DFT results

[HSE] tetragonal Sc₂YAlN₄ (No. 99), cell parameters taken from Sc₂InAlN₄: lowest optical-branch frequency at the BZ center (negative for an imaginary mode) = -169.9 cm⁻¹